Mn3Fe2Co2 (space group Fmmm) / r2SCAN meta-GGA / DOS near E_F (about ±0.2 eV): 0.625 states/eV per atom / spin polarization near the Fermi level: -52.42 % / maximum local spin moment: 3.672 Bohr magnetons
IrRuZnGa (space group F-43m, no. 216), +2% biaxial strain in the (110) plane / MS2 / DOS near E_F (about ±0.2 eV): 0.912 states/eV per atom / average electron speed at the Fermi level: 4.449 10⁵ m/s
fcc Fe, -1.5% uniaxial strain along [110] / LDA (VWN) / DOS near E_F (about ±0.2 eV): 1.163 states/eV per atom / average electron speed at the Fermi level: 3.295 10⁵ m/s / spin polarization near the Fermi level: -17.70 % / maximum local spin moment: 2.432 Bohr magnetons [experiment: unstrained Fe (fcc, Fm-3m): ordered moment = 0.7 μB (for Fe, metastable fcc phase)]
Mo3Nb7 (space group C2/m, no. 12) / r²SCAN+rVV10 / DOS near E_F (about ±0.2 eV): 0.907 states/eV per atom
Ru3AlCo3 (space group R3m, no. 160), -1.2% uniaxial strain along [0001] / r2SCAN meta-GGA (remark: not the ground state) / DOS near E_F (about ±0.2 eV): 0.787 states/eV per atom / spin polarization near the Fermi level: -23.23 % / maximum local spin moment: 2.093 Bohr magnetons
W2Ru5Ni (space group Amm2, no. 38), +1% biaxial strain in the (001) plane / HSEsol / DOS near E_F (about ±0.2 eV): 0.437 states/eV per atom
Ti2CoAu (space group P4/mmm, no. 123) / PBEsol+SOC / DOS near E_F (about ±0.2 eV): 1.341 states/eV per atom / maximum local spin moment: 0.708 Bohr magnetons / maximum magnitude of the site-projected orbital moment: 0.032 Bohr magnetons
Pd3S (space group Cmcm, no. 63), +1.5% uniaxial strain along [100] / v2-sregTM / DOS near E_F (about ±0.2 eV): 0.397 states/eV per atom
VNi2Ge (space group I4/mmm, no. 139) / LDA (VWN) / DOS near E_F (about ±0.2 eV): 1.186 states/eV per atom / average electron speed at the Fermi level: 1.707 10⁵ m/s / spin polarization near the Fermi level: 24.77 % / maximum local spin moment: 0.390 Bohr magnetons
Ni4Rh5Zn (space group P4/mmm) / GGA-PBEsol / DOS near E_F (about ±0.2 eV): 1.497 states/eV per atom
Sn2Zn3Se3Te2 (space group R-3m, no. 166) / GGA-PBEsol / DOS near E_F (about ±0.2 eV): 0.203 states/eV per atom
L12 Pt3Ge (space group Pm-3m) / HISS / DOS near E_F (about ±0.2 eV): 0.259 states/eV per atom / average electron speed at the Fermi level: 4.428 10⁵ m/s / G_VRH: 56.69 GPa / modulus of elasticity (Hill average): 157.9 GPa / elastic constant C11: 301.1 GPa / elastic constant C12: 217.9 GPa
La2Rh4IrAs3 (space group P-4m2, no. 115) / r2SCAN meta-GGA / DOS near E_F (about ±0.2 eV): 0.873 states/eV per atom
Cu6In2BiSb (space group P-6m2, no. 187) / optPBE-vdW / DOS near E_F (about ±0.2 eV): 0.442 states/eV per atom
ordered RuNiGe1.5Si0.5 (space group Pm, no. 6) / GGA-PBEsol / DOS near E_F (about ±0.2 eV): 0.424 states/eV per atom
PdCuAsO (space group P4/nmm), +1.5% biaxial strain in the (001) plane, other dimensions held / GGA-PBEsol / DOS near E_F (about ±0.2 eV): 0.536 states/eV per atom / strain energy E_s: 5.161 meV/atom / mean in-plane stress σ_∥ (positive = tensile): 3.966 GPa
MoAu7 (space group P-6m2, no. 187) / GGA-PBEsol / DOS near E_F (about ±0.2 eV): 0.642 states/eV per atom / G_VRH: 39.32 GPa / modulus of elasticity (Hill average): 110.2 GPa / elastic constant C11: 229.6 GPa / elastic constant C12: 172.6 GPa / elastic constant C13: 144.7 GPa
L12 Fe3Pt, -0.5% biaxial strain in the (111) plane / DFT-LDA / DOS near E_F (about ±0.2 eV): 1.304 states/eV per atom / average electron speed at the Fermi level: 2.848 10⁵ m/s / spin polarization near the Fermi level: -36.64 % / maximum local spin moment: 2.610 Bohr magnetons [experiment: unstrained Fe3Pt (Cu3Au type, Pm-3m): ordered moment = 2.7 μB (for Fe, 4.2 K, atomically ordered)]
TaCu5 (space group Cmmm, no. 65), on the lattice of TaRh5 / r²SCAN+D3(BJ)-ATM / DOS near E_F (about ±0.2 eV): 0.734 states/eV per atom
Sc3InO (space group Pm-3m, no. 221), +1.5% uniaxial strain along [111], other dimensions held / HSE06 hybrid DFT / DOS near E_F (about ±0.2 eV): 0.518 states/eV per atom
Zr3S4Te2 (space group C2/m) / optB86b-vdW / DOS near E_F (about ±0.2 eV): 0.173 states/eV per atom
SrCa4Ag5 (space group P4/mmm), +1% biaxial strain in the (001) plane, other dimensions held / GGA-PBEsol (remark: doubtful) / DOS near E_F (about ±0.2 eV): 0.695 states/eV per atom
Pd2CoSn4 (space group C2/m, no. 12), +1.5% biaxial strain in the (001) plane / r2SCAN meta-GGA / DOS near E_F (about ±0.2 eV): 0.440 states/eV per atom / strain energy E_s: 2.960 meV/atom / mean in-plane stress σ_∥ (positive = tensile): 1.520 GPa
PdCu6Ge (space group P-6m2, no. 187) / r2SCAN meta-GGA / DOS near E_F (about ±0.2 eV): 0.290 states/eV per atom
VPt2S6 (space group P-3m1, no. 164), at 2 GPa / rev-vdW-DF2+SOC / DOS near E_F (about ±0.2 eV): 0.293 states/eV per atom / maximum local spin moment: 1.233 Bohr magnetons / maximum magnitude of the site-projected orbital moment: 0.026 Bohr magnetons
FeAlSi2 (space group Cmcm, no. 63), +4.5% uniaxial strain along [001] / r2SCAN meta-GGA / DOS near E_F (about ±0.2 eV): 0.346 states/eV per atom / strain energy E_s: 19.08 meV/atom / axial stress under uniaxial loading (tensile positive): 10.60 GPa
Zr2IrNiGe4 (space group Pm, no. 6), +1.5% uniaxial strain along [001] / DFT-LDA / DOS near E_F (about ±0.2 eV): 0.362 states/eV per atom
TaNi2 (space group Fd-3m) / LDA (VWN) / DOS near E_F (about ±0.2 eV): 1.417 states/eV per atom
Ti2Rh2Co2ZnAl (space group P-4m2, no. 115) / WC / DOS near E_F (about ±0.2 eV): 0.617 states/eV per atom
Ag2Cu3NiSn2 (space group Pm, no. 6) / DFT-LDA / DOS near E_F (about ±0.2 eV): 0.352 states/eV per atom
Zn3PbTe4 (space group Pm-3m, no. 221) / SCAN / DOS near E_F (about ±0.2 eV): 0.245 states/eV per atom
Cr4Zn2CAs (space group P-3m1, no. 164) / HSE06 hybrid DFT (remark: doubtful: the cell isn't fully relaxed) / DOS near E_F (about ±0.2 eV): 0.351 states/eV per atom / spin polarization near the Fermi level: -14.32 % / maximum local spin moment: 3.956 Bohr magnetons